Compound & Case & Functional & Remark & Result \\
\hline
O–P bond scission in PO* to give O* and P* on CsCl-structured RuSi(110) with mixed Ru/Si termination & - & RPBE//rev-vdW-DF2 & not checked against measurements & reaction energy with each species adsorbed separately 0.18 eV \\
the aqueous cleavage of the Si-O bond of Si(C2H5)(OH)2-OSiH3 (a cluster model of a low-k film or a silane's monolayer) by F⁻ & 3 further explicit waters, etchant at 1 mol/L, associative path & ωB97M-V/C-PCM//B3LYP-D4 & this method missed its lab check; the change with temperature is unreliable & common logarithm of the transition-state theory (TST) rate per bond per second in 1 molar etchant at 80 °C 1.5 \\
Mo(NH)(OH)Cl$_{2}$* → Mo(NH)(OH)Cl* + Cl* on the Mo/N-terminated β-Mo$_{2}$N(001) surface & - & harmonic transition-state theory on r2SCAN+rVV10//rev-vdW-DF2 & the same calculation in rev-vdW-DF2 missed its lab check on barriers; the program warned about an electronic state & lg(k$_{fwd}$/s⁻¹) at 200 °C 5.4; lg(k$_{fwd}$/s⁻¹) at 300 °C 6.8; lg(k$_{fwd}$/s⁻¹) at 400 °C 7.7; log10 of the site-normalized backward rate constant in s⁻¹ at unit coverages, 300 °C 7.1 \\
amorphous SiO$_{2}$ with 4.1 OH/nm² & reaction O-[C3H9Si]* + Si2Cl6 → O-Si(SiCl3)Cl2* + [C3H9Si]Cl at a full inhibitor layer of (dimethylamino)trimethylsilane (bound by SiMe3(NMe2) + H* → SiC3H9* + C2H7N; 2.8 per nm²), less one molecule per cell,, 1.45 nm² surface unit cell & r2SCAN+rVV10 & one patch of a glass that a learned potential made; the slab has a lower form & q$_{Bader}$ of the reacting O atom at the transition state -1.64 e; q$_{Bader}$ of the reacting Cl atom at the transition state -0.76 e \\